r2SCAN predicts that the (100) surface of L21 Co2VSn (VSn-terminated, with 2 Co beneath) has a work function of 4.24 eV.
r2SCAN predicts that the (100) surface of tetragonal YFe4Al8 in I4/mmm, #139 (Al-terminated, with Al and 4 Fe beneath) has a work function of 4.36 eV.
r2SCAN predicts that the (001) surface of tetragonal CoGa5 in I4/mcm, #140 (Ga-terminated, with 2 Ga beneath) has a work function of 4.97 eV.
r2SCAN gives the (001) surface of SrAg2Sn2 in I4/mmm (ending in Sn over 2 Ag) a work function of 4.30 eV.
r2SCAN gives the (11-20) surface of hexagonal Y3IrCu2Al3 in P-62m, #189 (terminated by 2 Al, with IrCu2 beneath) a work function of 4.08 eV.
r2SCAN+rVV10 gives the (111) surface of cubic ZnMn2Te4 in Fd-3m, #227 (Mn-terminated, with Zn beneath) a work function of 3.48 eV.
r2SCAN predicts that the (101) surface of orthorhombic DyAuAl in Pnma, #62 (Dy2Au-terminated, with Al beneath) has a work function of 3.23 eV.
r2SCAN predicts that the (111) surface of cubic CrRh3 in Pm-3m, #221 (CrRh3-terminated, with CrRh3 beneath) has a work function of 4.83 eV.
r2SCAN predicts that the (10-10) surface of hexagonal Fe3GaGe2 in P6/mmm, #191 (terminated by a half layer of FeGa, with Ge beneath) has a work function of 4.53 eV.
r2SCAN gives the (001) surface of SrAu4Al8Si in P4mm (ending in half a plane of Sr over Au) a work function of 2.08 eV.
r2SCAN predicts that the (110) surface of tetragonal ScAg2 in I4/mmm, #139 (ScAg2-terminated, with ScAg2 beneath) has a work function of 4.09 eV.
r2SCAN gives the (011) surface of orthorhombic SrZn2 in Imma, #74 (Zn-terminated, with Zn and Sr beneath) a work function of 3.35 eV.
r2SCAN gives the (01-12) surface of rhombohedral La2Ni3Ru in R-3m, #166 (terminated by a half layer of Ni, with La beneath) a work function of 2.99 eV.
r2SCAN predicts that the (131) surface of CaY5Se6 in C2/m (ending in CaY5Se6 over CaY5Se6) has a work function of 2.51 eV.
r2SCAN predicts that the (001) surface of Gd2Re3B6 in C2/c (ending in Gd over B) has a work function of 2.74 eV.
r2SCAN predicts that the (110) surface of cubic Laves phase HfZn2 (Zn-terminated, with HfZn beneath) has a work function of 4.42 eV.